{"formula": "α-cristobalite SiO2(101) with 4.9 single silanols per nm²", "case": "surface O atom (bonded to Si, and to Sr of the adsorbate; 0.3 Å below the adsorbate-free surface's top heavy atom) beside reacted Sr(C5Me5)2 (split into C10H15Sr (on O) and C10H16 (with H from the slab, with no bond to the surface)), coverage 0.61 per nm²", "xc": "HSE06 ΔSCF on r2SCAN+rVV10 geometries", "remark": "its lab check passed, but had no case like this; other products may be lower", "BE(O 1s) relative to E_vac of the surface prior to adsorption (single-line experimental calibration) [eV]": 535.01, "O 1s binding energy shift relative to the substrate peak [eV]": -2.94}
{"formula": "a-InGaO (In:Ga = 2:1)", "case": "O atom (bonded to 2 In and 1 Ga; to 2 In and 2 Ga without the defect; 3.24 Å from the defect) at an O vacancy (charge 0; the missing O was bonded to 1 In and 2 Ga; nearest metals In at 1.8 Å, Ga at 1.8 Å, Ga at 2.7 Å, Ga at 3.0 Å and In at 3.6 Å)", "xc": "DFT-r2SCAN", "remark": "not checked against measurements; a learned potential made the glass; the structure isn't a minimum in HSE06; it may ionize in a larger cell; with the core hole its sign may differ", "O 1s binding energy shift in the initial-state approximation, relative to the O mean in the pristine film [eV]": 0.08, "O 1s binding energy shift in the initial-state approximation, relative to the same atom without the defect [eV]": -0.39}
{"formula": "interstitial Zn in amorphous TiB2", "case": "relaxed from the largest voids, mean over sites", "xc": "DFT-r2SCAN", "remark": "a learned potential made the glass", "Bader charge of Zn at the transition state of the easiest hop [e]": 0.13, "V_Bader(Zn) at the lowest-barrier saddle point [Å^3]": 12.3, "local moment on the Zn atom at the top of the lowest migration barrier [μ_B]": 0, "nearest-neighbor distance of Zn at the saddle point of the lowest-barrier hop [Å]": 2.04}
{"formula": "monoclinic ZrO2", "sg": "P21/c", "case": "Ga on Zr's site next to Ta on Zr's site, charge -1, spin 1/2, about C1 symmetry, nucleus: Zr with 7 O at 2.04 to 2.28 Å, 3.42 Å from the atom with the most spin", "xc": "PBEsol on HSE06 geometries", "remark": "hardly checked against measurements for such a metal; the isotropic part is numerically unsure by about 3 MHz; the isotropic part lacks core polarization", "isotropic hyperfine parameter a for zirconium-91 [MHz]": -12.2}
{"formula": "hydrogen adatom on the (111) face of iridium with a pre-existing C5H5 adlayer of 2.5 rings per nm²", "case": "1.61 nm² cell", "xc": "optB88-vdW//rev-vdW-DF2", "remark": "the same calculation in rev-vdW-DF2 missed its lab check on clean surfaces; the clean surface's cell may differ in width", "ΔΔE_ads vs. clean surface (positive = weaker binding) [eV]": 0.04}
{"formula": "an O vacancy near the interface of Al2O3 on In-terminated InAs(001)", "case": "1.8 Å into the amorphous Al2O3 from interface 2, the lower cation-terminated (001) face of InAs against Al2O3, at a site bonded to 3 Al", "xc": "TASK", "remark": "one site in one model; one charge is only metastable; the defect moves or rebonds away from this site; not converged with the cell's size; a lower structure may be missing; the same calculation in HSE06 missed its lab check", "energy of the +2/0 transition level relative to the valence-band edge of InAs [eV]": 2.51}
{"formula": "6-cation-layer rutile (P42/mnm) TiO2(110) slab in vacuum", "case": "2×1 cell, bare, doped with 2 In for Ti and 1 O vacancy per 38 Å² cell, dopants in the middle layers", "xc": "r2SCAN+rVV10", "remark": "not checked against measurements; the k-mesh can miss a band edge", "IP (surface with the higher vacuum level) [eV]": 7.68, "ionization energy of the surface with the lower vacuum level [eV]": 7.44, "electron affinity of the surface with the higher vacuum level [eV]": 5.54, "E_EA on the low-vacuum-level side of the slab [eV]": 5.30, "calculated bandgap (counting any surface states) [eV]": 2.15}
{"formula": "a bilayer of GaSe-type GaInS2 (S-Ga-In-S from the bottom) on PtSe2 in AbC CaaC stacking", "case": "sites lettered from the bottom, anions in capitals, strained to a common lattice", "xc": "DFT (LDA)", "remark": "not checked against measurements", "energy relative to AbC AbbA stacking [meV per unit cell]": 85.87, "vdW gap d_vdW (atomic plane to atomic plane) [Å]": 3.701, "ΔV (top vacuum − bottom vacuum) [mV]": -295.6}
{"formula": "shorted capacitor of polar (Pca21) ZrO2 (001) on Ti-ended TiN(111) and under Mo(110)", "case": "8 cation planes thick, rock-salt TiN and bcc Mo strained to fit the film, abrupt single-domain model, polarization counted from cubic fluorite", "xc": "LDA on r2SCAN+rVV10 geometries", "remark": "not checked against measurements; a band edge is near the Fermi level in r2SCAN+rVV10, so carriers may spill into the film; electrons in the film probably pin an interface's barrier", "Δ[(φ_n,top + φ_n,bottom)/2] between polarization states (up − down) [eV]": 0.33}
{"formula": "TaN", "sg": "P-6m2", "case": "WC-type structure, in shear on (11-20) along [0001], other stresses relaxed", "xc": "DFT-r2SCAN", "remark": "past the first instability in r2SCAN", "strain energy at 17.5% shear strain [meV/atom]": 228.1, "strain energy at 21% shear strain [meV/atom]": 311.6, "strain energy at 24.5% shear strain [meV/atom]": 398.8, "strain energy at 28% shear strain [meV/atom]": 485.4}
{"formula": "a-GaZnO (Ga:Zn = 1:1)", "case": "O atom (bonded to 1 Ga and 2 Zn; 3.81 Å from the defect) at an O vacancy holding one H (charge +1; as H on metal; the missing O was bonded to 2 Ga and 1 Zn; nearest metals Ga at 1.5 Å, Ga at 2.1 Å, Zn at 2.3 Å, Ga at 3.3 Å and Ga at 3.4 Å)", "xc": "DFT-r2SCAN", "remark": "such values missed their lab check; a learned potential made the glass", "¹⁷O quadrupole coupling constant (C_Q) [MHz]": 4.84, "electric-field-gradient (EFG) asymmetry η": 0.36}
{"formula": "GaN(10-10):NH2,H (one NH2 per top Ga, one H per top N) + 4.1 HF nm⁻²", "case": "0.99 nm² cell", "xc": "HSE06//r2SCAN+rVV10", "ΔE_vac vs. the unmodified surface (referenced to the potential deep in the slab) [eV]": -0.20}
{"formula": "a-InZnO (In:Zn = 2:1)", "case": "O atom (neighbours Zn at 1.95 Å (which has 4 O), Zn at 1.99 Å (4 O), In at 2.14 Å (5 O), In at 2.52 Å (6 O); 3.9 Å from the defect) at an O vacancy (charge +2; the missing O was bonded to 4 In; nearest metals In at 2.3 Å, In at 2.4 Å, In at 2.5 Å, In at 2.8 Å and Zn at 3.4 Å), 1 eV broadening, energy scale calibrated to ZnO's measured peak", "xc": "r2SCAN with half a core hole", "remark": "not checked against measurements; a learned potential made the glass", "X-ray absorption cross-section σ at O K-edge peak 1 of 3 [Mb]": 1.05, "O K-edge absorption cross section at the 2nd of 3 peaks [Mb]": 0.97, "O K-edge XANES peak cross-section (peak 3 of 3) [Mb]": 0.51}
{"formula": "interstitial Ge in amorphous TiO2", "case": "charge +4, mean over cells", "xc": "DFT-r2SCAN", "remark": "a learned potential made the glass", "Bader charge of Ge at the migration saddle point [e]": 2.46, "total spin moment at the transition state (TS) of the hop [μ_B]": 0.0, "distance from Ge to its nearest atom at the transition state of migration [Å]": 1.71, "E_strain of the glass (transition state of migration) [eV]": 8.94}
{"formula": "rutile (titanium dioxide)", "case": "Rh_Ti center, charge +1, spin 1, about Cs symmetry", "xc": "PBEsol on HSE06 geometries", "spin population summed over all O atoms [electrons]": 1.06, "spin population summed over all Rh atoms [electrons]": 0.92, "spin population summed over all Ti atoms [electrons]": 0.01}
{"formula": "O_i near the SiO2/Si(001) interface at a biaxial strain of ε = +1.5%", "case": "5.1 Å into the amorphous SiO2 from interface 2, bonded to 1 O + 1 Si at charge 0, bonded to 2 Si at charge -2, Fermi level at the VBM of Si, against O2 molecules", "xc": "DFT-r2SCAN", "remark": "one site in one model; the defect moves or rebonds away from this site; its depth differs with its charge; not checked against measurements", "formation energy of the defect with charge q = -1 [eV]": 1.07}
{"formula": "reaction Ru(CH2CHCHCH2)(PhEt)* + O* → Ru(CH2CHCHCH)(PhEt)* + OH* on Ru(0001)", "case": "PhEt: ethylbenzene", "xc": "RPBE//rev-vdW-DF2", "remark": "a bond is so stretched that an adsorbate may be little more than its pieces; the barrier may be far too high, as the path may not begin at the reactant's lowest pose", "barrier height from the separately adsorbed reactants [eV]": 2.22}
{"formula": "free-standing (001) slab of monoclinic (P21/c) HfO2 with 6 cation layers", "case": "2×1 cell, bare, doped with 2 Al for Hf and 1 O vacancy per 53 Å² cell, dopants in the second cation layer", "xc": "one-shot HSE06 on r2SCAN+rVV10 orbitals and geometries", "remark": "not checked against measurements", "energy to dissolve Al from α-alumina, with the displaced host cations forming monoclinic HfO2 [eV per Al]": 0.661}
{"formula": "zirconium carbide", "sg": "Fm-3m, No. 225", "case": "vacancy-mediated migration of K, on Zr's site, paired with a vacancy of Zr", "xc": "RPBE on r2SCAN geometries", "remark": "the same calculation in r2SCAN missed its lab check; a lower path may be missing", "diffusion activation energy at constant vacancy concentration [eV]": 0.33}
{"formula": "gas-phase dissociative electron attachment e⁻ + YCp2(SiH3) → YCp(SiH3)⁻ + Cp", "xc": "ωB97M-V//ωB97X-D3(BJ)", "remark": "not checked against measurements", "thermodynamic threshold energy at 0 K [eV]": 3.89}
{"formula": "non-crystalline In–Ga–Zn oxide with [In]:[Ga]:[Zn] = 2:1:2", "case": "O atom (bonded to 2 In, 1 Ga and 1 Zn; 3.84 Å from the defect) at an O vacancy holding one H (charge +1; as H on metal; the missing O was bonded to 2 In and 1 Zn; nearest metals In at 2.1 Å, Zn at 2.5 Å, Zn at 2.6 Å, In at 2.7 Å and Zn at 3.2 Å)", "xc": "DFT-r2SCAN", "remark": "not checked against measurements; a learned potential made the glass; without the cell's charged background, about 0.2 eV higher per unit of positive charge; with the core hole its sign may differ", "O 1s binding energy shift in the initial-state approximation, relative to the O mean in the pristine film [eV]": 0.31, "O 1s binding energy shift in the initial-state approximation, relative to the same atom without the defect [eV]": -0.17}
{"formula": "4H-SiC", "sg": "P63mc", "case": "C on Si's site next to a vacancy of Si, on the hexagonal site of Si and the quasi-cubic site of Si, net spin 0 μB at charge 0 and 1 μB at charge -1, in a metastable form at charge -1", "xc": "DD-r2SCAN", "remark": "the spin is unsure; may be a broken-symmetry spin state; other motions may carry the capture; such barriers missed their lab check, and real ones can be far lower", "Marcus electron-capture barrier, q = 0 [eV]": 1.38}
{"formula": "bixbyite yttrium oxide", "case": "Zr_Y center, on the Y site with 6 O neighbours at a mean 2.28 Å, net spin 1 μB at charge 0 and 0 μB at charge -1, in a metastable form at charge 0", "xc": "HSE06 + one-dimensional multiphonon theory", "remark": "such values missed their lab check badly, and real capture can be far faster", "direct MPE electron capture cross section at 300 K (initial charge 0) [cm²]": 1.6e-15, "direct MPE electron capture cross section at 150 K (initial charge 0) [cm²]": 4.3e-16, "direct MPE electron capture cross section at 450 K (initial charge 0) [cm²]": 3e-15, "direct multiphonon rate coefficient for electron capture at T = 300 K into the defect with initial charge q = 0 [cm³/s]": 2.5e-08, "E_a of the electron capture cross section around 300 K, defect initially in charge state 0 [eV]": 0.05}
{"formula": "BiSbTe3", "sg": "P2/m, No. 10", "case": "H_Te center, an ordered alloy, on the 2n site with 1 Sb + 2 Bi neighbours at a mean 3.04 Å", "xc": "r2SCAN+rVV10 with HSE06 band edges", "remark": "a lower state may be missing; a charge may not be stable; a further charge may be stable; this method missed its lab check", "max. stable charge state q [e]": 1}
{"formula": "bare diamond(100), with symmetric dimers (2×1)", "case": "etch step O3(g) → O (on 1 C) + O2 (on 1 C) (O3 breaking its O-O bond), 1.01 nm² cell", "xc": "r2SCAN+rVV10", "remark": "not checked against measurements; no saddle was found; r2SCAN+rVV10's magnetism here may be an artefact", "barrier height measured from the initial state of the reaction path [eV]": 0.00}
{"formula": "amorphous phase of ZnSnO3", "case": "reaction Sn-O + NH3 → Sn-NH2 + H-O of one molecule with one Sn-O bond, at one 1.96 Å bond picked for a low transition state, with the attacked Sn bonded to 5 O, and the leaving O to 1 Sn and 2 Zn at angles of 110° and 112° to the bond", "xc": "rev-vdW-DF2 on r2SCAN+rVV10 geometries", "remark": "barely checked against measurements; a learned potential made the glass; other bonds change too; probably about 0.2 eV too low, to judge by coupled cluster on molecules; the search is unsure in glasses with a metal; the attacked bond doesn't fully break; includes a lasting rearrangement of the glass; a higher saddle may lie on the way", "ΔE‡ (relative to the separated gas molecule and glass) [eV]": 1.24}
{"formula": "second transition state in the aqueous cleavage of the In-O bond of In(OH)2(H2O)-OIn(OH)2(H2O) (a cluster model of In2O3) by two HF", "case": "3 further explicit waters, etchant at 1 mol/L, its parts already together, a path on which the metal first binds the new group; at this point: In-F forms", "xc": "ωB97M-V/SMD//B3LYP-D4", "Wiberg bond order between the central In and the leaving O": 0.43, "intrinsic atomic orbital (IAO) charge on the In center [e]": 1.61, "IAO partial charge of the leaving oxygen atom [e]": -0.89, "Wiberg bond order of the In–F bond being formed": 0.07}
{"formula": "gallium arsenide", "sg": "F-43m, No. 216", "case": "substitutional B on the Ga site at a perfect screw dislocation, Burgers vector 1/2⟨110⟩, line along ⟨110⟩, core structure: glide set, reconstructed with a double period, one defect per 16.0 Å of line", "xc": "DFT-r2SCAN", "remark": "not checked against measurements", "core-site defect level (0/-1) above bulk E_v [eV]": 0.73}
{"formula": "dissociation of adsorbed Al(CH3)2Cl into adsorbed Al(CH3)2 and Cl on Al/Ni-terminated NiAl(110) at a preadsorbed Ni coverage of 22.4 nm⁻²", "case": "0.94 nm² cell", "xc": "RPBE//rev-vdW-DF2", "remark": "this method puts whole depositions too far uphill; the surface itself rearranges; the program warned about an electronic state; the layer rearranges into a higher form than its reference, and a lower one may exist; an adsorbed state may be short-lived; the layer rearranges into a lower form than its reference", "reaction energy at infinite separation of the adsorbed species [eV]": 0.24}
{"formula": "Al(CH3)Cl* → AlCl* + CH3* on D0₂₃ ZrAl3(110) (Al-terminated)", "xc": "rev-vdW-DF2", "remark": "this method puts whole depositions too far uphill", "reaction energy at infinite separation of the adsorbed species [eV]": 0.43}
{"formula": "bare W(110) surface", "case": "surface W atom (bonded to 10 W, and to N of the adsorbate; 0.1 Å above the adsorbate-free surface's top heavy atom; one of 2 alike) beside the adsorbed product of the step NH3 → NH2* + H* (NH3 dissociates at a bond to H), coverage 0.88 per nm²", "xc": "r2SCAN ΔSCF on r2SCAN+rVV10 geometries", "remark": "its lab check passed, but had no case like this; the product may have lower forms", "W 4f7/2 binding energy (referenced to the Fermi level, calibrated to one measured line) [eV]": 31.31, "W 4f7/2 binding energy shift relative to the substrate peak [eV]": -0.08, "ΔBE_initial(W 4f7/2) vs. substrate peak [eV]": 0.07, "ΔBE_final(W 4f7/2) vs. substrate peak [eV]": -0.15}
{"formula": "a-GaZnO (Ga:Zn = 1:5)", "case": "Zn atom (bonded to 4 O; 3.61 Å from the defect) at an O vacancy (charge 0; the missing O was bonded to 1 Ga and 2 Zn; nearest metals Ga at 1.5 Å, Zn at 1.5 Å, Zn at 2.2 Å, Zn at 3.2 Å and Zn at 3.6 Å)", "xc": "HSE06 on r2SCAN geometries", "remark": "such values missed their lab check; a learned potential made the glass", "⁶⁷Zn NMR quadrupolar coupling parameter C_Q [MHz]": -27.8}